Computed values

PBEsol predicts that the (001) facet of beta-Co (13.9 Å thick) has an average nearest-neighbor distance of 2.422 Å, an extent of the slab's atomic coordinates along the surface normal of 12.00 Å and a shortest interatomic distance of 2.401 Å. PBEsol predicts that the (110) facet of full-Heusler Rh₂MnGe (6.4 Å thick) has an average nearest-neighbor distance of 2.531 Å, an extent of the slab's atomic coordinates along the surface normal of 4.486 Å and a shortest interatomic distance of 2.453 Å. PBEsol predicts that a thin (0001)-oriented layer of WSi₂ (t ≈ 9 Å, outermost W atoms replaced with Mo) has an average nearest-neighbor distance of 2.484 Å, a geometric thickness (center to center of the outermost atoms) of 6.677 Å and a separation between a replacement atom and the closest atom in the rest of the thin film of 2.424 Å. PBE predicts that the (010) facet of ordered MgSe₀.₂₅Te₀.₇₅ (Cm, monoclinic) (11.3 Å thick) has an average nearest-neighbor distance of 2.675 Å, an extent of the slab's atomic coordinates along the surface normal of 9.598 Å and a shortest interatomic distance of 2.511 Å.